- YPbPS (P4/mmm), ε<sub>biax</sub> = +2.4% in the (001) plane: rVV10 density of states within about 0.2 eV of the Fermi energy 0.084 states/eV per atom
- FeCo9 (P-6m2), +4.5% uniaxial strain along [1-100], other dimensions held: DFT-PBE density of states within about 0.2 eV of the Fermi energy 0.989 states/eV per atom, spin polarization around the Fermi energy -67.43 %, highest spin moment of any atom 2.511 μ_B, E(ε) − E(0) 18.34 meV per atom, applied uniaxial stress (σ > 0 for tension) 11.57 GPa
- WMoGe<sub>2</sub>Si<sub>2</sub> (Amm2), ε<sub>biax</sub> = +1% in the (001) plane: DFT (LDA) (remark: doubtful) density of states within about 0.2 eV of the Fermi energy 0.135 states/eV per atom
- FePd (R-3m), at 1.5 GPa: DFT-r2SCAN density of states within about 0.2 eV of the Fermi energy 0.811 states/eV per atom, Fermi-surface average of v<sub>F</sub> 4.121 10⁵ m/s, spin polarization around the Fermi energy -68.48 %, highest spin moment of any atom 3.089 μ_B [experimental value: FePd (CuAu type, P4/mmm) at ambient pressure: ordered moment = 2.9 μB (for Fe, ordered state)]
- CdCuO<sub>2</sub> (R3m), +1% [0001] uniaxial strain, lateral dimensions fixed: SCAN density of states within about 0.2 eV of the Fermi energy 0.567 states/eV per atom, Fermi-surface average of v<sub>F</sub> 1.769 10⁵ m/s, spin polarization around the Fermi energy -93.56 %, highest spin moment of any atom 0.622 μ_B
- PtPb<sub>2</sub> (I4/mmm): PBE+D3(BJ) density of states within about 0.2 eV of the Fermi energy 0.606 states/eV per atom, Fermi-surface average of v<sub>F</sub> 7.501 10⁵ m/s, polycrystalline shear modulus in the Voigt-Reuss-Hill approximation 11.41 GPa, modulus of elasticity (Hill average) 32.08 GPa, stiffness matrix element C11 83.43 GPa, stiffness matrix element C12 57.69 GPa
- Mg2Pb (Fm-3m): AM05 (remark: doubtful) density of states within about 0.2 eV of the Fermi energy 0.087 states/eV per atom
- Se (Pmma): r2SCAN+D3(BJ) density of states within about 0.2 eV of the Fermi energy 0.431 states/eV per atom, Fermi-surface average of v<sub>F</sub> 10.64 10⁵ m/s
- Ga3AlN3P (P3m1), -0.75% biaxial strain in the (0001) plane: PBE+D3(BJ) density of states within about 0.2 eV of the Fermi energy 0.060 states/eV per atom
- ZrTiSe<sub>4</sub> (P-4m2): DFT-PBE (remark: doubtful) density of states within about 0.2 eV of the Fermi energy 0.111 states/eV per atom
- CuGaS<sub>2</sub> (P3m1): DFT-PBE density of states within about 0.2 eV of the Fermi energy 0.110 states/eV per atom
- Sn5Si3 (P1): DFT-PBE density of states within about 0.2 eV of the Fermi energy 0.279 states/eV per atom
- marcasite-type CuSe<sub>2</sub>: DFT-PBEsol density of states within about 0.2 eV of the Fermi energy 0.483 states/eV per atom
- face-centered cubic Au: DFT (LDA) density of states within about 0.2 eV of the Fermi energy 0.284 states/eV per atom, Fermi-surface average of v<sub>F</sub> 13.35 10⁵ m/s
- MoSiC2 (P3m1): DFT-r2SCAN density of states within about 0.2 eV of the Fermi energy 0.285 states/eV per atom, Fermi-surface average of v<sub>F</sub> 3.630 10⁵ m/s
- In2SbAl2As5 (R3m): DFT (LDA) density of states within about 0.2 eV of the Fermi energy 0.285 states/eV per atom
- Fe3Co2Mn (P4/mmm): DFT-PBE density of states within about 0.2 eV of the Fermi energy 0.823 states/eV per atom, spin polarization around the Fermi energy 16.21 %, highest spin moment of any atom 2.814 μ_B
- CoNiAl<sub>2</sub> (P4/mmm), at a pressure of 4.5 GPa: DFT-PBE density of states within about 0.2 eV of the Fermi energy 0.567 states/eV per atom, Fermi-surface average of v<sub>F</sub> 3.722 10⁵ m/s
- RuCuAl<sub>4</sub> (P4/mmm), +4.5% [100]/[001] shear strain: DFT-PBE density of states within about 0.2 eV of the Fermi energy 0.342 states/eV per atom
- PbBi (P4/mmm), -1% biaxial strain in the (110) plane: PW91 density of states within about 0.2 eV of the Fermi energy 0.518 states/eV per atom, Fermi-surface average of v<sub>F</sub> 11.14 10⁵ m/s
- Nb<sub>2</sub>AlC MAX phase (P6<sub>3</sub>/mmc): DFT-PBEsol density of states within about 0.2 eV of the Fermi energy 0.406 states/eV per atom
- Pd4Ni2Ge3 (Amm2): DFT (LDA) density of states within about 0.2 eV of the Fermi energy 0.350 states/eV per atom
- Fe<sub>2</sub>PtNi<sub>5</sub> (P4/mmm): DFT-PBE density of states within about 0.2 eV of the Fermi energy 0.803 states/eV per atom, spin polarization around the Fermi energy -61.78 %, highest spin moment of any atom 2.917 μ_B
- MoWN2 (P-6m2), on the lattice of CrWN2: DFT (LDA) density of states within about 0.2 eV of the Fermi energy 0.440 states/eV per atom, Fermi-surface average of v<sub>F</sub> 7.272 10⁵ m/s
- Ni2GeSi (Pmn21): DFT-PBEsol density of states within about 0.2 eV of the Fermi energy 0.280 states/eV per atom
- SnZnTe2 (R-3m): TPSS density of states within about 0.2 eV of the Fermi energy 0.293 states/eV per atom, Fermi-surface average of v<sub>F</sub> 6.827 10⁵ m/s
- TiReTe<sub>4</sub> (P-6m2): DFT-PBE density of states within about 0.2 eV of the Fermi energy 0.692 states/eV per atom
- CrSeTe (P3m1), +2.25% [0001]/[11-20] shear strain: rev-vdW-DF2 density of states within about 0.2 eV of the Fermi energy 0.527 states/eV per atom, Fermi-surface average of v<sub>F</sub> 4.308 10⁵ m/s, spin polarization around the Fermi energy 55.39 %, highest spin moment of any atom 2.581 μ_B, E(ε) − E(0) 0.651 meV per atom, shearing stress (τ) 0.398 GPa
- CoCu (P6<sub>3</sub>/mmc), +1.6% [1-100] uniaxial strain: DFT-PBEsol density of states within about 0.2 eV of the Fermi energy 1.058 states/eV per atom, Fermi-surface average of v<sub>F</sub> 3.071 10⁵ m/s, spin polarization around the Fermi energy -66.90 %, highest spin moment of any atom 1.531 μ_B, E(ε) − E(0) 2.019 meV per atom, applied uniaxial stress (σ > 0 for tension) 3.712 GPa
- Hf<sub>3</sub>ZrN<sub>2</sub> (Amm2): DFT-PBEsol density of states within about 0.2 eV of the Fermi energy 0.431 states/eV per atom
- La<sub>2</sub>RuAlO<sub>6</sub> (R-3), -1.5% [0001] uniaxial strain, lateral dimensions fixed: DFT-PBE density of states within about 0.2 eV of the Fermi energy 0.462 states/eV per atom, spin polarization around the Fermi energy -92.91 %, highest spin moment of any atom 0.735 μ_B, E(ε) − E(0) 2.376 meV per atom, applied uniaxial stress (σ > 0 for tension) -3.949 GPa
- ScCo3C (Pm-3m): LAK (remark: doubtful) density of states within about 0.2 eV of the Fermi energy 0.406 states/eV per atom